- TaBr/TaSi2(10-12) (Si-terminated): rev-vdW-DF2 (remark: this method missed its lab check) formation energy (reference species: Ta(s), HBr(g), H2(g)) -1.74 eV
- SiF2CH3 on the Si-terminated (021) facet of TiSi2 in the C49 structure (axis convention a < c < b): rev-vdW-DF2 (remark: this method missed its lab check) ΔE_form (ref. CH4(g), SiH4(g), HF(g), H2(g)) -3.08 eV